DFT results

Task: estimate the r2SCAN-D4//PBE0-D3(BJ) result for the gas-phase reaction CH2CHOH → CH2CO + H2 (remark: not checked against measurements).
Answer: reaction enthalpy at 298 K 65.5 kJ/mol

Task: estimate the CCSD(T)//PBE0-D3(BJ) result for the gas-phase reaction SiCl2I2 → SiCl2 + I2 (remark: not checked against measurements).
Answer: reaction enthalpy at 298 K 282.8 kJ/mol

Q: What does r2SCAN-D4//PBE0-D3(BJ) give for the gas-phase reaction CH3NCHC(CH2)OH → CH3NCHCCH + H2O (remark: not checked against measurements)?
A: The reaction enthalpy at 298 K is 174.2 kJ/mol.

Task: estimate the rev-vdW-DF2//PBE0-D3(BJ) result for the gas-phase reaction CH2CHCHCH2 → CH2CHCHCH + H (remark: not checked against measurements).
Answer: reaction enthalpy at 298 K 462.9 kJ/mol

Task: estimate the ωB97M(2)//PBE0-D3(BJ) result for the gas-phase reaction Hf(NEt2)4 + NH3 → Hf(NH2)(NEt2)3 + HNEt2 (remark: not checked against measurements).
Answer: reaction enthalpy at 298 K 6.0 kJ/mol

Task: estimate the CCSD(T)//PBE0-D3(BJ) result for the gas-phase reaction SiH3(NMe2) → SiH4 + MeN=CH2 (remark: not checked against measurements).
Answer: reaction enthalpy at 298 K 131.5 kJ/mol

Task: estimate the PBE0-D3(BJ)//ωB97X-D3(BJ) result for the gas-phase reaction MoO2Br2 + Si(OH)(NH2)3 → MoO2(OSi(NH2)3)Br + HBr (second reactant: a molecular model of a silanol on nitride; surface modeled: silicon nitride) (remark: not checked against measurements; the new group bends back onto the metal, which a surface may not allow).
Answer: reaction enthalpy at 298 K -6.7 kJ/mol

Q: What does CCSD(T)//PBE0-D3(BJ) give for the gas-phase reaction NbCp(CO)4 → Nb(CO)4 + Cp (remark: not checked against measurements)?
A: The reaction enthalpy at 298 K is 482.2 kJ/mol.

Q: What does PBE0-D3(BJ) give for the gas-phase reaction Zr(tBu)(NMe2)3 → ZrH(NMe2)3 + Me2C=CH2 (remark: not checked against measurements)?
A: The reaction enthalpy at 298 K is 98.4 kJ/mol and the reaction entropy at 298 K and 1 bar is 179 J/(mol K).

Q: What does PBE0-D3(BJ) give for the gas-phase reaction Ba(NEtMe)2 → Ba(NHMe)(NEtMe) + C2H4 (remark: not checked against measurements)?
A: The reaction enthalpy at 298 K is 97.7 kJ/mol and the reaction entropy at 298 K and 1 bar is 170 J/(mol K).

Q: What does PBE0-D3(BJ) give for the gas-phase reaction SiCl3(NiPr2) → SiHCl3 + iPrN=CMe2 (remark: not checked against measurements)?
A: The reaction enthalpy at 298 K is 143.8 kJ/mol and the reaction entropy at 298 K and 1 bar is 196 J/(mol K).

Q: What does PBE0-D3(BJ) give for the gas-phase reaction Mo(OiPr)6 + NH3 → Mo(NH2)(OiPr)5 + iPrOH (remark: not checked against measurements)?
A: The reaction enthalpy at 298 K is 52.3 kJ/mol and the reaction entropy at 298 K and 1 bar is 34 J/(mol K).

Task: estimate the ωB97M-V//PBE0-D3(BJ) result for the gas-phase reaction SiH3Me + H2O → SiH3(OH) + CH4.
Answer: reaction enthalpy at 298 K -84.9 kJ/mol, Gibbs energy of reaction at 298 K and 1 bar -85 kJ/mol, Gibbs energy of reaction at 500 K and 1 bar -84 kJ/mol and Gibbs energy of reaction at 700 K and 1 bar -84 kJ/mol

Task: estimate the PBE0-D3(BJ)//ωB97X-D3(BJ) result for the gas-phase formation of Nb(NH₂NH)I₄ and HI from NbI₅ and N₂H₄ by protonolysis (remark: the same calculation in ωB97M-V missed its lab check on transition metals' reaction enthalpies).
Answer: reaction enthalpy at 298 K -46.6 kJ/mol

Q: What does ωB97M-V//PBE0-D3(BJ) give for the gas-phase reaction Si(CH3)3(N(CH3)2) → Si(CH3)3(NCH3) + CH3?
A: The reaction enthalpy at 298 K is 351.7 kJ/mol.

Q: What does CCSD(T)//PBE0-D3(BJ) give for the gas-phase reaction In(OMe) → InH + HCHO (remark: not checked against measurements)?
A: The reaction enthalpy at 298 K is 181.4 kJ/mol.